First-principles data

Sr2ZrSnO6 (C2/m, monoclinic) by r2SCAN → lowest ω_opt(Γ) (< 0 if imaginary) 68.41 cm^-1, mean clamped-ion dielectric constant 4.005, orientationally averaged refractive index in the long-wavelength limit 2.001
V6Sn2O (Fm-3m, cubic) by PET-OMat-S (machine-learned potential) → lowest ω_opt(Γ) (< 0 if imaginary) 105.2 cm^-1
Rh2ZnIn (P4/mmm, tetragonal), -2% biaxial strain in the (110) plane by PBEsol → lowest ω_opt(Γ) (< 0 if imaginary) 127.3 cm^-1
KCuGaBO4 (I-4, tetragonal) by PBEsol → lowest ω_opt(Γ) (< 0 if imaginary) 55.91 cm^-1
BiIn2SbTe6 (Pm, monoclinic) by r²SCAN+D3(BJ) → lowest ω_opt(Γ) (< 0 if imaginary) 33.30 cm^-1
Ba2SrP2O6 (C2/m, monoclinic) by PBEsol → lowest ω_opt(Γ) (< 0 if imaginary) -397.9 cm^-1
MgZnGeO4 (Imma, orthorhombic) by PET-OMat-S+D3(BJ) (machine-learned potential) → lowest ω_opt(Γ) (< 0 if imaginary) 139.5 cm^-1, average κ_L at 300 K 16.07 W/(m K), average lattice thermal conductivity of the isotopically pure crystal at 300 K 16.58 W/(m K)
KLaZr2O6 (P4/mmm, tetragonal) by SevenNet-0 (machine-learned potential) → lowest ω_opt(Γ) (< 0 if imaginary) -82.76 cm^-1
La3Ag (P4/mmm, tetragonal) by PBEsol → lowest ω_opt(Γ) (< 0 if imaginary) 43.10 cm^-1
AlB2P3 (P3m1, trigonal) by PET-MAD-S 1.6 (machine-learned potential) → lowest ω_opt(Γ) (< 0 if imaginary) 117.2 cm^-1
cubic zinc dioxide, +3% biaxial strain in the (001) plane, other dimensions held by HSE06 → lowest ω_opt(Γ) (< 0 if imaginary) 123.9 cm^-1
Nb5Ir (Cmmm) by PET-OMat-S (machine-learned potential) → lowest ω_opt(Γ) (< 0 if imaginary) 130.2 cm^-1
InGa2N2As (P3m1, trigonal), +3.6% biaxial strain in the (10-10) plane by r2SCAN → lowest ω_opt(Γ) (< 0 if imaginary) 63.42 cm^-1
LaPdZn2Si (Imm2, orthorhombic) by PET-OMat-S (machine-learned potential) → lowest ω_opt(Γ) (< 0 if imaginary) 61.33 cm^-1
Nb5Zn (P-62m, hexagonal) by HSE06 → lowest ω_opt(Γ) (< 0 if imaginary) -92.91 cm^-1
Li3Sc3Ag3Al2Ga (Imm2, orthorhombic), +1% biaxial strain in the (001) plane by PET-MAD-S 1.6 (machine-learned potential) → lowest ω_opt(Γ) (< 0 if imaginary) 50.44 cm^-1